Simulation summary

ZnGeTe2 in P3m1, no. 156 / r2SCAN+rVV10 / G: 26 GPa / E-modulus: 65 GPa
GeS2 in I213 / r2SCAN+rVV10 / formation enthalpy: -0.4 eV/atom; vs lab value: GeS2 (phase not stated): formation enthalpy -125.4 kJ/mol, or -0.4332 eV/atom (298 K)
TlIn11Hf2(BO3)14 in R-3, no. 148 / r2SCAN / atomic volume: 11 A^3/atom
Zn2TiSnN4(010) slab in Pmn2_1, no. 31 / the study of adsorption in HSE06 (starting from r2SCAN+rVV10's structures) / HSE06 ΔE_ads(O): 2.12 eV / HSE06 ΔE_ads(S): 0.23 eV / HSE06 adsorption energy of O relative to that of S: 1.89 eV
Ca24HgSn3O32 in Pm-3m, no. 221 / r2SCANh (remark: the magnetic order is undecided) / net spin moment: 0.0 μB per atom
ordered Mg2.8125Cd0.1875N2 in R3, no. 146 / r2SCANh / theoretical band-gap energy (incl. SOC): 2.46 eV / density ρ: 3.15 g cm⁻³ / energy above the lowest-energy combination of other phases: 32 meV per atom
Ti5Se4 in I4/m, no. 87 / r2SCAN / density ρ: 5.55 g cm⁻³ / energy above the lowest-energy combination of other phases: -16 meV per atom / cohesive energy (E_coh): 4.90 eV/atom / electronic DOS g(EF): 0.48 per eV per atom
Pb4MgO5 in I-4, no. 82 / HSE06 / theoretical band gap: 0.9 eV
wurtzite indium arsenide / r2SCAN+rVV10 / formation enthalpy: -0.4 eV/atom; vs lab value: InAs (F-43m): formation enthalpy -13.5 kcal/mol (298 K)
CaY2Sb3 in Immm, no. 71 / r2SCAN / bulk elastic modulus: 54 GPa
Rb2MgBr4 in I4/mmm / HSE06 / theoretical minimum direct energy gap: 5.29 eV
RbKTi4W10Bi2 in P4mm, no. 99 / r2SCAN+rVV10 / net spin moment: 0.0 μB per atom
MAB phase manganese aluminum boride / r2SCAN / bulk elastic modulus: 138 GPa
smithsonite (zinc carbonate) / r2SCAN / G: 58 GPa / E-modulus: 152 GPa
Si39C41 in P-42m, no. 111, neutral point defect V_Si, Si-rich limit / r2SCAN / E_f: 5.2 eV
SrSnO2 in Pmmn, no. 59 / HSE06 / theoretical band gap: 1.8 eV
MgPtO2(OH)2 in P4_2/m, no. 84 / HSE06 / theoretical band gap: 2.7 eV
ScTi2Tc2 in R-3m / r2SCAN / formation enthalpy: -0.3 eV/atom
CaY5Al3 in Pnma, no. 62 / r2SCAN / density ρ: 3.87 g cm⁻³ / energy above the lowest-energy combination of other phases: 20 meV per atom / cohesive energy (E_coh): 4.03 eV/atom / electronic DOS g(EF): 0.61 per eV per atom
Mg3WO6 in Pa-3, no. 205 / r2SCAN / density ρ: 4.95 g cm⁻³ / cohesive energy (E_coh): 5.72 eV/atom
VRh3 in Pm-3m, no. 221 / r2SCAN / G: 170 GPa / E-modulus: 425 GPa
BaTi12Tc10Bi2 in P4/mmm, no. 123 / r2SCAN / bulk elastic modulus: 120 GPa
ordered In0.875Al0.125As in C2, no. 5 / r2SCAN+rVV10 / atomic volume: 27 A^3/atom
Cd10TiGe4S20 in I-4 / HSE06+D3 / atomic volume: 24 A^3/atom